Calculated properties

Compound & System & Method & Remark & Result \\
\hline
interstitial H in amorphous InGaZnO4 of low density (5.53 g/cm³) & 168-atom sample no. 5, Fermi level at the conduction band minimum, against ½H2 & HSE06 & a learned potential made the glass; not checked against measurements & formation energy of the energetically most favourable site, charge +1 -1.27 eV; formation energy E$_{f}$ at the most favorable site for charge -1, with the -1 state restricted to the hydride 0.07 eV \\
non-crystalline SiO$_{2}$ of normal mass density from a bond-switching simulation & one Ar atom, deepest energy well in a single cell, centered 3.12 Å from the closest atom of the undisturbed matrix, with a closest contact of 3.16 Å between Ar and O & r2SCAN on r2SCAN+rVV10 geometries & not checked against measurements; the glass is a bond-switching model & E$_{sol}$ (vs. free gas, < 0 if bound) -0.04 eV \\